DFT results

formula & system & theory & remark & activation energy E$_{a}$ (reference: reactants adsorbed separately) [eV] \\
\hline
step in which adsorbed NH$_{3}$ and adsorbed O react to give adsorbed NH$_{2}$ and adsorbed OH on Ru(0001) & - & RPBE//rev-vdW-DF2 & - & 1.13 \\
surface reaction between MoO$_{2}$Br$_{2}$* and Si(CH$_{3}$)$_{3}$* giving MoO$_{2}$Br* and SiBr(CH$_{3}$)$_{3}$* on molybdenum (110) & - & r²SCAN+rVV10//rev-vdW-DF2 & the same calculation in rev-vdW-DF2 missed its lab check; the saddle is only one stage's, and another may be higher; DFT didn't follow the whole path & 2.57 \\
reaction Ir(Me-amd)* + O* → Ir* + CH3NC(CH3)(O)NCH3* on Ir(111) & Me-amd: N,N'-dimethylacetamidinate & RPBE//rev-vdW-DF2 & the saddle is only one stage's, and another may be higher; DFT didn't follow the whole path & 2.36 \\
step in which adsorbed CH$_{2}$CCHCH and adsorbed O react to give adsorbed CH$_{2}$CCHC and adsorbed OH on Rh(111) & - & optB88-vdW//rev-vdW-DF2 & the same calculation in rev-vdW-DF2 missed its lab check & 1.39 \\